Calculated properties

hexagonal Ga5Ba5Si in P-6m2, Sb(Si) center, 1 in 4
functional: BEEF-vdW
remark: doubtful
density of states N(E) averaged over approximately EF ± 0.4 eV: 0.383 states/eV per atom

rhombohedral Al2Ag4Mg in R-3m, In(Mg) center, 1 in 4
functional: r2SCAN+SOC
density of states N(E) averaged over approximately EF ± 0.4 eV: 0.288 states/eV per atom

trigonal TaHf4Se10 in P-3m1, neutral F(i) center, 45-atom cell
functional: HSE06+D3(BJ)
density of states N(E) averaged over approximately EF ± 0.4 eV: 0.177 states/eV per atom

orthorhombic InB3P2As2 in Amm2
functional: BEEF-vdW
density of states N(E) averaged over approximately EF ± 0.4 eV: 0.046 states/eV per atom

hexagonal V3C2Si in P6_3/mmc, neutral v(C) center, 48-atom cell
functional: DFT (PBEsol)
density of states N(E) averaged over approximately EF ± 0.4 eV: 0.648 states/eV per atom

monoclinic W3Si5C8 in Pm, N(C) center (site 6 of 8), 1 in 16
functional: HSE06 hybrid DFT
remark: doubtful: the cells may differ in a second way, such as a distortion that only some of them made, so their differences needn't come from the stated change
density of states N(E) averaged over approximately EF ± 0.4 eV: 0.143 states/eV per atom

tetragonal Al5MoNbTi in P4/mmm
functional: LAK
density of states N(E) averaged over approximately EF ± 0.4 eV: 0.512 states/eV per atom

hexagonal Sn3Sc5 in P6_3/mcm
functional: DFT-LDA
density of states N(E) averaged over approximately EF ± 0.4 eV: 0.789 states/eV per atom

cubic NiInSb in F-43m, neutral V(In) center, 24-atom cell
functional: HSE06 hybrid DFT
remark: doubtful
density of states N(E) averaged over approximately EF ± 0.4 eV: 0.320 states/eV per atom

cubic InPdTi6 in Pm-3, neutral V(Pd) center, 32-atom cell
functional: r2SCAN-L
density of states N(E) averaged over approximately EF ± 0.4 eV: 1.333 states/eV per atom

tetragonal Al7ZnBa2 in P-4m2, K(Ba) center, 1 in 8
functional: HSE06 hybrid DFT
density of states N(E) averaged over approximately EF ± 0.4 eV: 0.264 states/eV per atom

monoclinic Sn2SiGe5C2 in Cm
functional: r2SCAN meta-GGA
density of states N(E) averaged over approximately EF ± 0.4 eV: 0.123 states/eV per atom
alloy formation enthalpy from the Cm parent compounds SnSi3C and SnGe3C: 17.98 meV atom⁻¹

rock-salt zirconium carbide, Ag(Zr) center, 1 in 16
functional: BEEF-vdW
density of states N(E) averaged over approximately EF ± 0.4 eV: 0.231 states/eV per atom

tetragonal Bi2CoHf4 in I4/mcm
functional: vdW-DF3-opt2
density of states N(E) averaged over approximately EF ± 0.4 eV: 0.784 states/eV per atom

Mg2In9Ga in P4/mmm, Cd substituting for Mg, 1 in 4
functional: HSE06 hybrid DFT
density of states N(E) averaged over approximately EF ± 0.4 eV: 0.379 states/eV per atom

Ti4AgCu3Al4 in Amm2, neutral Cu vacancy (site 2 of 2), 36-atom cell
functional: MGGAC
density of states N(E) averaged over approximately EF ± 0.4 eV: 0.544 states/eV per atom
electron spin polarization in an energy window around EF: -4.24 %
net spin magnetisation per cell: 16.09 μ_B
largest single-site spin moment (m_max): 1.092 μ_B

A15 trichromium silicide, Ag(Si) center, 1 in 8
functional: r2SCAN+rVV10
density of states N(E) averaged over approximately EF ± 0.4 eV: 0.652 states/eV per atom

tetragonal Ti2Zr3Mg in P4/mmm
functional: DFT (PBEsol)
density of states N(E) averaged over approximately EF ± 0.4 eV: 1.098 states/eV per atom

monoclinic Ga5Al3P2Sb6 in Pm
functional: DFT (PBEsol)
density of states N(E) averaged over approximately EF ± 0.4 eV: 0.055 states/eV per atom
alloy formation enthalpy from the R3m parent compounds Ga4PSb3 and Al4PSb3: 3.215 meV atom⁻¹

Sc4Pd2Al in R-3m
functional: DFT (PBEsol)
density of states N(E) averaged over approximately EF ± 0.4 eV: 0.940 states/eV per atom

tetragonal ScY2MgC in P4/mmm, neutral Mg(Sc) center, 40-atom cell
functional: DFT (PBEsol)
density of states N(E) averaged over approximately EF ± 0.4 eV: 0.903 states/eV per atom

Sr3Pt4Ge2 in C2/m
functional: HSE03
density of states N(E) averaged over approximately EF ± 0.4 eV: 0.367 states/eV per atom

Y4CuSeS2 in P2/m
functional: DFT (PBEsol)
density of states N(E) averaged over approximately EF ± 0.4 eV: 0.518 states/eV per atom

tetragonal RhIr4La2Ge3 in P-4m2, neutral La(Ir) center (site 3 of 3), 30-atom cell
functional: rev-vdW-DF2
density of states N(E) averaged over approximately EF ± 0.4 eV: 0.586 states/eV per atom

Sc5As3 in P63/mcm
functional: HISS
density of states N(E) averaged over approximately EF ± 0.4 eV: 0.537 states/eV per atom

monoclinic NiOsY2Si3Ge in Pm
functional: HSEsol
density of states N(E) averaged over approximately EF ± 0.4 eV: 0.358 states/eV per atom

κ-Co3AlC in Pm-3m, Si substituting for Al, 25% Si
functional: r2SCAN meta-GGA
density of states N(E) averaged over approximately EF ± 0.4 eV: 0.669 states/eV per atom

orthorhombic W4NbTa3 in Pmmm, Sc(Ta) center (site 1 of 2), 8.33% Sc
functional: HSE06 hybrid DFT
density of states N(E) averaged over approximately EF ± 0.4 eV: 0.672 states/eV per atom

BaSrMgTaO6 in F-43m, Zr substituting for Sr, 1 in 4
functional: r2SCAN meta-GGA
density of states N(E) averaged over approximately EF ± 0.4 eV: 0.543 states/eV per atom

tetragonal Al2FeVMn4 in P4/mmm
functional: mBEEF
remark: doubtful
density of states N(E) averaged over approximately EF ± 0.4 eV: 0.586 states/eV per atom
electron spin polarization in an energy window around EF: -4.65 %
largest single-site spin moment (m_max): 2.797 μ_B

orthorhombic InY3S in Cmcm
functional: r2SCAN meta-GGA
density of states N(E) averaged over approximately EF ± 0.4 eV: 0.699 states/eV per atom

tetragonal Nb4N5 in I4/m, Na(Nb) center, 1 in 16
functional: DFT (PBEsol)
density of states N(E) averaged over approximately EF ± 0.4 eV: 0.217 states/eV per atom